First-principles data

compound  space group  system  functional  remark  result
Ta2NbWC3  R3m, rhombohedral  -  DFT-PBEsol  -  average volume per atom 11.8 Å³ per atom
CdMg3ZnS2Te3  Cm, monoclinic  (001) biaxial strain, ε = -2.4%  DFT-PBEsol  without LO-TO splitting  maximum zone-center phonon frequency (no LO-TO splitting) 354 cm-1